Computed values

## T-phase (P4mm) BaTiO₃ (001) layer between two grounded Pt (001) contacts, 17 cation planes thick, ending in TiO2, fcc Pt strained to fit the film, abrupt single-domain model, with Hf in place of all the outermost cations at its top interface, polarized toward the top interface, reached by spontaneous reversal from the opposite polarity, planes counted from the interface that the polarization points away from
r2SCAN+rVV10 results
remark: not checked against measurements
out-of-plane polar offset Δz(cation–anion) at cation plane 13: 0.15 Å
out-of-plane polar offset Δz(cation–anion) at cation plane 14: 0.13 Å
out-of-plane polar offset Δz(cation–anion) at cation plane 15: 0.15 Å
out-of-plane polar offset Δz(cation–anion) at cation plane 16: 0.11 Å
out-of-plane polar offset Δz(cation–anion) at cation plane 17: 0.34 Å